Crystal	Space group	Functional	Calculated band gap [eV]
SrB2C2	I4/mcm	r2SCAN	0.6